| Crystal | Case | Method | Remark | Result |
|---|---|---|---|---|
| interstitial H in amorphous In-Ga-Zn oxide (In:Ga:Zn = 2:2:1) | 168-atom sample no. 3 | DD-PBE0 | a learned potential made the glass; the activation energy is too high, to judge by measurements | long-range migration enthalpy Em from the ground-state site, q = +1 1.36 eV |
| V_O in a-Ga-Zn-O (Ga:Zn = 1:2) | mean over samples | r²SCAN | a learned potential made the glass; not checked against measurements | long-range migration enthalpy Em from the ground-state site, q = +2 1.47 eV |